{"compound": "β-Si3N4(0001) (θ_F = 6.0 nm⁻², θ_NH = 6.0 nm⁻²)", "system": "reaction Si* + F* + CF3COOH(g) → Si(CF3COO)* + HF(g) at a top Si atom (originally bonded to 3 N and 1 F), 1.50 nm^2 surface supercell", "method": "rev-vdW-DF2//r2SCAN+rVV10", "remark": "not checked against measurements", "reaction energy of the ligand's uptake [eV]": 0.43}
{"compound": "GaF3(01-12) with an extra GaF3 formula unit", "system": "reaction Ga(OCH3)* + F* + CH3OH(g) → Ga(OCH3)2* + HF(g) at the added Ga atom (originally bonded to 6 F), 2.01 nm^2 surface supercell", "method": "RPBE//r2SCAN+rVV10", "remark": "not checked against measurements; a state may be metastable", "reaction energy of the ligand's uptake [eV]": 0.10}
{"compound": "amorphous SiO2 with 1.4 free OH per nm²", "system": "reaction Si* + CF3COOH(g) → Si(CF3COO)* + H* (on O) at a top Si atom (originally bonded to 4 O), 1.45 nm² cell", "method": "RPBE//r2SCAN+rVV10", "remark": "not checked against measurements; a state may be metastable; one patch of a glass that a learned potential made; the site is in a strained three-membered ring; the surface is metastable, as it has a lower form", "reaction energy of the ligand's uptake [eV]": -0.74}
{"compound": "HfF4(-111) slab", "system": "reaction Hf(NMe2)2* + F* + Ga(NMe2)3(g) → Hf(NMe2)3* + GaF(NMe2)2(g) at a top Hf atom (originally bonded to 6 F), 1.78 nm^2 surface supercell", "method": "rev-vdW-DF2//r2SCAN+rVV10", "remark": "not checked against measurements; a state may be metastable", "reaction energy of the ligand's uptake [eV]": 0.46}
{"compound": "clean (010) facet of β-Ga2O3", "system": "reaction Ga(OiPr)2* + iPrOH(g) → Ga(OiPr)3* + H* (on O) at a top Ga atom (originally bonded to 3 O), 1.37 nm^2 surface supercell", "method": "r2SCAN+rVV10", "remark": "not checked against measurements; a state may be metastable; the surface is metastable, as it has a lower form", "reaction energy of the ligand's uptake [eV]": -1.37}
{"compound": "fivefold site on the (100) surface of ScF3", "system": "reaction Sc(acnac)2* + F* + Hacnac(g) → Sc(acnac)3* + HF(g) (acnac = 4-iminopent-2-en-2-olate) at a top Sc atom (originally bonded to 5 F), 1.62 nm^2 surface supercell", "method": "HSE06-D3(BJ)//r2SCAN+rVV10", "remark": "not checked against measurements; a state may be metastable; crowded by its periodic images; includes a rearrangement of the surface", "reaction energy of the ligand's uptake [eV]": 0.81}
{"compound": "SnF4(001) slab", "system": "reaction SnI3* + F* + SiI4(g) → SnI4* + SiFI3(g) at a top Sn atom (originally bonded to 6 F), 1.65 nm^2 surface supercell", "method": "rev-vdW-DF2//r2SCAN+rVV10", "remark": "not checked against measurements; a state may be metastable", "reaction energy of the ligand's uptake [eV]": -0.79}
{"compound": "YF3(010) with an extra YF3 formula unit", "system": "reaction YCl2* + F* + HCl(g) → YCl3* + HF(g) at the added Y atom (originally bonded to 6 F), 1.66 nm^2 surface supercell", "method": "rev-vdW-DF2//r2SCAN+rVV10", "remark": "not checked against measurements; a state may be metastable", "reaction energy of the ligand's uptake [eV]": 0.30}
{"compound": "β-ZrF4(100) plus one ZrF4 formula unit", "system": "reaction Zr* + F* + CH3COOH(g) → Zr(CH3COO)* + HF(g) at the added Zr atom (originally bonded to 6 F), 1.54 nm^2 surface supercell", "method": "ωB97M-V//r2SCAN+rVV10", "remark": "not checked against measurements", "reaction energy of the ligand's uptake [eV]": -0.67}
{"compound": "HfF4(100) with an extra HfF4 formula unit", "system": "reaction Hf* + CO(g) → Hf(CO)* at the added Hf atom (originally bonded to 6 F), 1.52 nm^2 surface supercell", "method": "r2SCAN+rVV10", "remark": "not checked against measurements", "reaction energy of the ligand's uptake [eV]": -0.56}
{"compound": "MgF2(110) slab", "system": "reaction Mg(OH)* + F* + H2O(g) → Mg(OH)2* + HF(g) at a top Mg atom (originally bonded to 5 F), 1.58 nm^2 surface supercell", "method": "r2SCAN+rVV10", "remark": "not checked against measurements", "reaction energy of the ligand's uptake [eV]": 0.61}
{"compound": "fluorinated Y2O3(111) surface of the bixbyite phase at a F coverage of 3.1 nm⁻²", "system": "reaction Y(NMe2)2* + F* + HNMe2(g) → Y(NMe2)3* + HF(g) at a top Y atom (originally bonded to 3 O and 3 F), 1.94 nm^2 surface supercell", "method": "RPBE//r2SCAN+rVV10", "remark": "not checked against measurements; a state may be metastable", "reaction energy of the ligand's uptake [eV]": 3.11}
{"compound": "α-AlF3(01-12) at the hexacoordinated surface site", "system": "reaction Al* + THF(g) → Al(THF)* at a top Al atom (originally bonded to 6 F), 1.92 nm^2 surface supercell", "method": "rev-vdW-DF2//r2SCAN+rVV10", "remark": "not checked against measurements; a state may be metastable", "reaction energy of the ligand's uptake [eV]": -1.60}